- SiH2CH3(a) → CH3(a) + SiH2(a) on the platinum (111) surface: optB88-vdW//rev-vdW-DF2 (remark: not checked against measurements) energy of reaction with all species adsorbed separately -0.46 eV
- corundum (aluminum oxide), Mg-C pair (Mg_{Al}–C_{Al}), charge +3, spin 3/2, about C1 symmetry, nucleus: O with 4 Al at 1.88 to 2.07 Å, 4.59 Å from the atom with the most spin: r2SCAN on HSE06 geometries (remark: the ground state is unsure; in a test radical the isotropic part was over 25% off the all-electron value) isotropic ¹⁷O hyperfine constant A_iso -14.5 MHz, electron–nuclear dipolar coupling constant T for ¹⁷O (A∥ = A_iso + 2T) -14.2 MHz
- gaseous Mo(C2H4)(CO)3, name: tricarbonyl(ethylene)molybdenum: G0W0@ωB97X-D3(BJ)//ωB97X-D3(BJ) (remark: not checked against measurements) IE of occupied level 1, numbered from the top with degenerate levels merged 7.6 eV, IE of occupied level 2, numbered from the top with degenerate levels merged 7.8 eV, IE of occupied level 3, numbered from the top with degenerate levels merged 8.3 eV, IE of occupied level 4, numbered from the top with degenerate levels merged 11.1 eV, IE of occupied level 5, numbered from the top with degenerate levels merged 13.5 eV, IE of occupied level 6, numbered from the top with degenerate levels merged 14.0 eV
- clean (001) surface of InAs in the β2(2×4) structure, reaction As2(g) → As2* (adsorption of a growth species), 2.96 nm² slab cell: RPBE//r2SCAN+rVV10 (remark: not checked against measurements) reaction energy for adsorption (negative if exothermic) -0.54 eV
- a-In–Ga–Zn–O with cation ratio In:Ga:Zn = 4:1:1, In atom (bonded to 6 O at 2.06 to 2.43 Å), defect-free, melt-quenched sample 5: r2SCAN with semicore states (remark: such values missed their lab check, which had only other elements; a learned potential made the glass) ¹¹⁵In quadrupolar coupling constant C_Q 339 MHz
- the aqueous cleavage of the Nb-N bond of NbO(OH)2-NHNbO(OH)2 (a cluster model of the oxidised surface of a nitride of Nb) by H3PO4, 3 further explicit waters, etchant at 1 mol/L, a path on which the metal first binds the new group: ωB97M-V/SMD//B3LYP-D4 (remark: this method missed its lab check; includes the metal's uptake of water; the metal may hold too few waters; forms with a further bridge, which can be much lower, were left out) complexation free energy at 25 °C (reactant complex minus separated reactants) -75.2 kJ/mol, Gibbs free energy of the first transition state (Nb-O bond formation) relative to the separated reactants at 25 °C -60.8 kJ/mol, ΔG of the first intermediate (bond unbroken, new non-aqua ligand on the metal) vs. separated reactants at 25 °C -72.0 kJ/mol, relative free energy of the second transition structure (H transfer) at 25 °C, with the sum of the isolated reactants set to zero -53.3 kJ/mol, Gibbs free energy of the second intermediate (bond intact, new non-water ligand on the metal) relative to the separated reactants at 25 °C -108.6 kJ/mol, G_rel of the 3rd TS (Nb-N bond-breaking step, T = 25 °C, zero at isolated reactants) -79.7 kJ/mol
- zincblende gallium phosphide (F-43m), Ga-site Hg (Hg_{Ga}), charge 0, spin 1/2, about Cs symmetry, nucleus: P with 4 Ga at 2.36 Å, 7.84 Å from the atom with the most spin, mean of 2 alike: DD-PBE0 on HSE06 geometries (remark: probably depends on the cell's size; sensitive to the k-mesh) spin density integrated over the atom's Voronoi cell 0.021 electrons
- (101) surface of α-cristobalite SiO2 with 4.9 Q³ silanols/nm², band of the bend of CH bonded to two C and Ru (mixed with the C-C stretch of CH bonded to two C and Ru; the 3rd highest in wavenumber of 6 such; 2 modes per cell) at the reacting site before the step O-Ru(C5H5)(CO)2* + H2O → O-Ru(OH)(CO)2* + CpH (earlier: RuCpEt(CO)2 binds at O-H and loses Et as C2H6), lateral cell size 1.6 nm²: r2SCAN+rVV10 (remark: such values missed their lab check in r2SCAN+rVV10) ω_harm (intensity-weighted mean) 1080 cm⁻¹
- scandium trialuminide (Pm-3m), Si solute atom at an Al lattice site, coherent TB on (111),, twinned by reflection, its bulk site taken as zero: PBEsol on rescaled r2SCAN geometries (VASP) (remark: not checked against measurements) segregation energy at a site with 8 aluminum and 4 scandium neighbours, 0.0 Å from the fault centre -0.111 eV, segregation energy at a site with 8 aluminum and 4 scandium neighbours, 2.3 Å from the fault centre 0.011 eV
- the gas-phase ligand exchange Si(CH3)3(N(CH3)2) + SiCl(CH3)3 → SiCl(CH3)2(N(CH3)2) + Si(CH3)4: r2SCAN-D4//ωB97X-D3(BJ) (remark: not checked against measurements) 298 K enthalpy of the transition structure for elementary step 1 of 2 on the singlet PES relative to infinitely separated reactants 209.5 kJ/mol
- SiH2Cl adsorbed on Si-terminated tetragonal MoSi2(112) precovered with 3.6 (Cp) per nm², 1.65 nm² cell: rev-vdW-DF2 (remark: this method missed its lab check on clean surfaces; an adsorbed state may be short-lived; the search may have missed a lower arrangement of the layer; the clean surface's cell may differ in width) change in adsorbate binding energy from the clean surface (positive = weakened, negative = strengthened) 0.85 eV
- monoclinic hafnia, O-Nb pair (O_{i}–Nb_{Hf}), charge 0, spin 1/2, about C1 symmetry, nucleus: Hf with 8 O at 2.06 to 2.34 Å, 2.11 Å from the atom with the most spin: r2SCAN on HSE06 geometries (remark: this charge is never the stable one) spin density integrated over the atom's Voronoi cell -0.014 electrons
- hafnium silicate (I4_1/amd), P-N pair (P_{Si}–N_{O}), charge +1, spin 1/2, about Cs symmetry, nucleus: P with 3 O at 1.54 Å and 1 N at 1.63 Å, part of the defect, 1.63 Å from the atom with the most spin: DD-PBE0 on HSE06 geometries (remark: the isotropic part lacks core polarization) isotropic component of the phosphorus-31 hyperfine tensor -89.0 MHz, b(³¹P) (A∥ = a + 2b) -2.20 MHz
- sublimation Ag3(C5HF6N2)3(s) → Ag3(C5HF6N2)3(g) (C5HF6N2 has SMILES FC(F)(F)c1cc(C(F)(F)F)[n-]n1), molecular solid, space group P-1, 2 f.u. per primitive cell, ordered approximation to the disordered crystal: PBE0-D4//rev-vdW-DF2 (remark: the same calculation in rev-vdW-DF2 missed its lab check on differences between like compounds) sublimation energy at 0 K without ZPE 157.4 kJ/mol, heat of sublimation at 298 K 152.3 kJ/mol, dispersion component (D4) of the static energy of sublimation 194.3 kJ/mol
- Si(100)-(2×1), with one H on each dimer atom, etch step (*Si)2(*SiH)Si• + BCl3(g) → (*Si)2(*SiH)SiCl + BCl2(g) (the dangling bond taking Cl from BCl3), 1.18 nm² cell: HSE06-D3(BJ)//r2SCAN+rVV10 (remark: this method missed its lab check on barriers; semilocal DFT tends to lower or remove radicals' barriers) barrier height ΔE‡ above the adsorbed pre-reaction complex 1.22 eV, energy of the transition state with respect to the infinitely separated reactants 0.63 eV, backward barrier from the surface-bound products 0.06 eV, effective barrier (largest energy rise from an earlier to a later state along the pathway, including desorption) 1.43 eV
- reaction NH3* + Cl* → NH2* + HCl* on Ir(111) precovered with 7.8 Cl per nm², simulation cell of 1.03 nm² in the surface plane: optB88-vdW//rev-vdW-DF2 (remark: the same calculation in rev-vdW-DF2 missed its lab check on clean surfaces' barriers; the barrier may be too high, as the path starts above the reactants' lowest state; the layer rearranges into a higher form than its reference, and a lower one may exist; the search may have missed a lower arrangement of the layer; it binds differently on the clean surface) TS energy shift, covered minus clean surface, gas-referenced 0.37 eV
- interstitial H in the HfO2/Si(001) interface region, 7.9 Å into the Si from interface 2, the lower (001) face of Si against HfO2, bonded to 2 Si at charge +1, bonded to 1 Si at charge -1, Fermi level at the VBM of Si, against H2 molecules: r2SCAN meta-GGA (remark: one site in one model; not checked against measurements) formation energy, charge state 0 1.60 eV
- BP (F-43m) with Si on 1.56% of the B sites (6.7×10²⁰ cm⁻³), periodic array of neutral dopants, at the undoped r2SCAN lattice, no spin-orbit coupling: LAK on r2SCAN geometries (remark: the same calculation in HSE06 missed its lab check) computed band gap change of the undoped host at the same electron concentration in a jellium background -0.005 eV, optical effective mass m*_opt of the dopant-free host with as many extra electrons and a uniform neutralizing background 0.378 m0, unscreened Drude plasma energy with the dopants replaced by jellium at the same free-electron density 1.56 eV
- am-Ga2O3, O atom (bonded to 3 Ga; 2.66 Å from the defect) at an O vacancy holding one H (charge -1; as H on metal; the missing O was bonded to 3 Ga; nearest metals Ga at 1.7 Å, Ga at 1.9 Å, Ga at 2.1 Å, Ga at 3.1 Å and Ga at 3.3 Å): LAK on r2SCAN geometries (remark: such values missed their lab check; a learned potential made the glass; metals trap two of the electrons; includes a lasting rearrangement of the glass) ¹⁷O quadrupolar coupling constant C_Q 6.17 MHz
- zinc-blende ZnS(110), with one H2S for each top Zn, a third of them split into SH and H, recoil ejection of H2S from the surface, 1.22 nm² cell, 0 K, one simulation of a 0.8605 eV kick along the outward normal to the whole H2S unit, which is anchored by 1 S-Zn bond and whose S sits 0.76 Å below the top atom: r2SCAN molecular dynamics highest force resisting detachment of H2S from the surface 0.56 eV/Å, H2S height relative to its initial position at maximum force 0.610 Å, ejection angle from the surface normal as the H2S clears the surface 16 deg, in-plane translational energy of H2S on leaving the surface 0.01 eV, E_kin (rot. + vib.) of the outgoing H2S as it escapes the surface 0.00 eV, kinetic energy in the slab upon escape of the H2S species 0.06 eV
- c-boron nitride, B-site Ta (Ta_{B}), charge state +2: HSE06 (partly with r2SCAN force constants) + T-matrix (remark: not checked against measurements; the defect's scattering is probably a little low; a charged defect's resonance can depend on the cell's size; from a small supercell, whose images affect the defect strongly) lowest-lying phonon scattering resonance frequency, phase-shift derived, sharp or broad 3.8 THz
- silylation Ta((CH3)3CN)(N(CH3)2)3 + SiH2Cl2 → Ta((CH3)3CN)(N(CH3)2)2(SiHCl2) + HN(CH3)2 in the gas phase: ωB97M-V//ωB97X-D3(BJ) (remark: not checked against measurements) Δ_rH(298 K) 57.5 kJ/mol, reaction Gibbs energy Δ_rG at 100 °C and 1 bar 49.9 kJ/mol, reaction Gibbs energy Δ_rG at 200 °C and 1 bar 48.7 kJ/mol, reaction Gibbs energy Δ_rG at 300 °C and 1 bar 47.7 kJ/mol, reaction Gibbs energy Δ_rG at 400 °C and 1 bar 46.8 kJ/mol
- wurtzite AlN (P63mc), Ge on Al's site next to interstitial N, charge -1, spin 1/2, about Cs symmetry, nucleus: Al with 4 N at 1.89 to 1.91 Å, 2.72 Å from the atom with the most spin, mean of 2 alike: HSE06 hybrid DFT (remark: this charge is never the stable one; the isotropic part lacks core polarization) aluminum-27 A-tensor principal value closest to zero -5.98 MHz, ²⁷Al principal hyperfine constant A_ii (middle in magnitude) -14.0 MHz, ²⁷Al principal hyperfine constant A_ii (largest in magnitude) -14.1 MHz
- Ti(N(CH3)2)3Cp adsorbed on Si-terminated C54-TiSi2(111) precovered with 8.8 Cl per nm², simulation cell of 1.82 nm² in the surface plane: rev-vdW-DF2 (remark: this method missed its lab check on clean surfaces; may include a further rebuilding of the surface) formation energy referenced to the free CpTi(N(CH3)2)3 molecule -0.77 eV